Calculated properties

| Formula | Space group | Case | Method | Remark | Result |
|---|---|---|---|---|---|
| rhombohedral Cu2 Ni1 Sn1 | R3m, No. 160 | - | hybrid DFT (HSE06) | - | calculated band-gap energy 0.0 eV |
| orthorhombic C4H10N2O4 | P2_12_12_1, No. 19 | at 4 GPa | r²SCAN+D3(BJ) | - | lowest zone-centre optic mode frequency (negative when imaginary) 52.49 1/cm |
| Sr2ZrNi3Sb4 | P-4m2 | - | DFT (LDA) | - | cell volume per atom 21 Å3/atom |
| AgPd5AlGa | I4mm | - | DFT (r2SCAN) | - | density of states within about 0.2 eV of the Fermi energy 0.357 states/eV per atom |
| tetragonal Cl4 Cs2 I2 Sn1 | I4/mmm, No. 139 | - | GW (G0W0 from r²SCAN) | - | calculated band-gap energy 3.6 eV |
| orthorhombic Fe3 Mn1 Pd1 Pt1 | Pmm2, No. 25 | - | DFT (r2SCAN) | doubtful | formation energy per atom -0.1 eV/atom |
| cubic Ca1 Ce2 O4 | Fd-3m, No. 227 | - | MACE-MPA-0+D3(BJ) (machine-learned potential) | - | formation energy per atom -3.3 eV/atom |
| rhombohedral Ir1 O3 | R-3c, No. 167 | under biaxial strain of +1% in the (11-20) plane | DFT (r2SCAN) | - | density of states within about 0.2 eV of the Fermi energy 0.472 states/eV per atom; total energy per atom referenced to zero strain 1.878 meV per atom; avg. in-plane stress (+ = tension) 3.051 GPa |
| monoclinic Ag2 Ca1 La2 Se6 Sr1 | Pm, No. 6 | - | hybrid DFT (HSE06) | - | cell volume per atom 27 Å3/atom |
| monoclinic Al5 Cu3 Ir1 Ni1 | Cm, No. 8 | - | DFT (LDA) | - | density of states within about 0.2 eV of the Fermi energy 0.312 states/eV per atom |
| hexagonal Ga1 Mg1 Pt1 | P-6m2, No. 187 | - | HSEsol | - | density of states within about 0.2 eV of the Fermi energy 0.219 states/eV per atom; mean Fermi velocity ⟨vF⟩ 10.70 10⁵ m/s |
| tetragonal Cl5 Cs2 Tl1 | I4mm, No. 107 | - | DFT-PBEsol | - | hole effective mass mh* harmonically averaged over directions 2.018 m_e; VRH shear modulus G 3.18 GPa; polycrystalline Young's modulus (Hill) 8.65 GPa; C11 14.80 GPa; C12 7.42 GPa |